Computed values

Calculations on a freestanding 1.28 nm (0001) film of tungsten carbide (WC) (space group P6̄m2) (thickness 9 atomic layers, two W-terminated surfaces, plus an ordered top-side F adlayer, areal density 6.8 at./nm²) with DFT (r2SCAN) yield a separation of atomic planes 1 and 2 from the top after relaxation of 1.338 Å, a separation of atomic planes 2 and 3 from the top after relaxation of 1.462 Å and a separation of atomic planes 3 and 4 from the top after relaxation of 1.398 Å.
Calculations on a freestanding 0.65 nm (0001) film of Os (space group P6₃/mmc) (3-atomic-layer slab, ordered O adsorption on the top side at a coverage of 7.7 × 10¹⁴ atoms/cm²) with DFT (r2SCAN) yield a separation of atomic planes 1 and 2 from the top after relaxation of 2.128 Å and a separation of atomic planes 2 and 3 from the top after relaxation of 2.090 Å.
Calculations on a freestanding 1.14 nm (110) film of tungsten silicide (WSi₂) (space group I4/mmm) (5-atomic-layer slab, ordered N adsorption on the top side at a coverage of 5.6 × 10¹⁴ atoms/cm²) with DFT (r2SCAN) yield a separation of atomic planes 1 and 2 from the top after relaxation of 2.331 Å, a separation of atomic planes 2 and 3 from the top after relaxation of 2.271 Å and a separation of atomic planes 3 and 4 from the top after relaxation of 2.278 Å.
With DFT (r2SCAN), we obtain for a freestanding 2.2 nm (110) film of Os₂Al₃ intermetallic (space group I4/mmm) (10-layer slab) a separation of atomic planes 1 and 2 from the top after relaxation of 2.204 Å, a separation of atomic planes 2 and 3 from the top after relaxation of 2.187 Å and a separation of atomic planes 3 and 4 from the top after relaxation of 2.197 Å.
Calculations on a free-standing 2.95 nm thick (001) film of NbAs (space group I41md) (20 atomic layers, unlike faces with the top one Nb-terminated) with DFT (r2SCAN) (remark: magnetic here, unlike the bulk, perhaps spuriously) yield a separation of atomic planes 1 and 2 from the top after relaxation of 0.761 Å, a separation of atomic planes 2 and 3 from the top after relaxation of 2.010 Å and a separation of atomic planes 3 and 4 from the top after relaxation of 0.979 Å.
Calculations on a free-standing 0.63 nm thick (01-12) film of Pt2Al3 (space group P-3m1) (9 atomic layers) with DFT (r2SCAN) yield a separation of atomic planes 1 and 2 from the top after relaxation of 0.017 Å, a separation of atomic planes 2 and 3 from the top after relaxation of 0.213 Å and a separation of atomic planes 3 and 4 from the top after relaxation of 1.728 Å.
Calculations on a freestanding 1.19 nm (0001) film of Co (space group P6₃/mmc) (6-atomic-layer slab, ordered O adsorption on the top side at a coverage of 9.6 × 10¹⁴ atoms/cm²) with DFT-PBEsol yield a separation of atomic planes 1 and 2 from the top after relaxation of 1.986 Å, a separation of atomic planes 2 and 3 from the top after relaxation of 1.995 Å and a separation of atomic planes 3 and 4 from the top after relaxation of 1.963 Å.
With DFT-PBEsol, we obtain for a freestanding 0.49 nm (110) film of Ni (space group Fm3̄m) (4-layer slab) a separation of atomic planes 1 and 2 from the top after relaxation of 1.088 Å, a separation of atomic planes 2 and 3 from the top after relaxation of 1.299 Å and a separation of atomic planes 3 and 4 from the top after relaxation of 1.088 Å.
Calculations on a free-standing 2.93 nm thick (001) film of TaAs (space group I41md) (20 atomic layers, unlike faces with the top one Ta-terminated) with DFT (r2SCAN) (remark: magnetic here, unlike the bulk, perhaps spuriously) yield a separation of atomic planes 1 and 2 from the top after relaxation of 0.743 Å, a separation of atomic planes 2 and 3 from the top after relaxation of 1.998 Å and a separation of atomic planes 3 and 4 from the top after relaxation of 0.977 Å.
With DFT (r2SCAN), we obtain for a freestanding 2.29 nm (100) film of zirconium nitride (ZrN) (space group Fm3̄m) (10-layer slab) a separation of atomic planes 1 and 2 from the top after relaxation of 2.263 Å, a separation of atomic planes 2 and 3 from the top after relaxation of 2.296 Å and a separation of atomic planes 3 and 4 from the top after relaxation of 2.291 Å.
Calculations on a free-standing 0.92 nm thick (010) film of Ni2Si (space group Pnma) (5 atomic layers) with DFT (r2SCAN) yield a separation of atomic planes 1 and 2 from the top after relaxation of 1.838 Å, a separation of atomic planes 2 and 3 from the top after relaxation of 1.842 Å and a separation of atomic planes 3 and 4 from the top after relaxation of 1.842 Å.
With DFT (r2SCAN), we obtain for a freestanding 0.43 nm (111) film of RhAl intermetallic (space group Pm3̄m) (atomic layers: 5, termination: Al on both faces) a separation of atomic planes 1 and 2 from the top after relaxation of 0.745 Å, a separation of atomic planes 2 and 3 from the top after relaxation of 0.863 Å and a separation of atomic planes 3 and 4 from the top after relaxation of 0.863 Å.